When orthorhombic SnHfSe3 (space group Pnma) is calculated with r2SCAN+rVV10 (remark: without LO-TO splitting), the top optical phonon is 222 cm⁻¹. We ran r2SCAN+SOC on monoclinic Bi3SbS6 (space group P2_1/m) (remark: The undoped crystal's own electrons and holes change the coefficient by 10 μV/K or more up to 10¹⁹ per cm³ at 900 K, and the second set's often at heavier doping and lower temperature too. Those values, of which some even have their sign reversed, hang on the gap, and on giving electrons and holes the same relaxation time. r2SCAN usually makes a gap too narrow. HSE06 gives these bands a gap of 1.19 eV) and found that its undoped Seebeck coefficient (600 K) is -485 μV/K and its undoped Seebeck coefficient (900 K) is -323 μV/K.